Calculated properties

compound	symmetry	system	functional	Tr(κL)/3 of the isotope-pure crystal at 300 K from the phonon Boltzmann equation with HSE06 [W/m-K]	4ph share of the total scattering rate of heat-carrying phonons at 300 K (HSE06 phonon BTE) [%]	cutoff MFP giving half of the total lattice thermal conductivity at 300 K by the BTE with the HSE06 hybrid functional [nm]
Sn2O3	R-3, no. 148	temperature: 300	HSE06+D3	19.42	3.0	176.8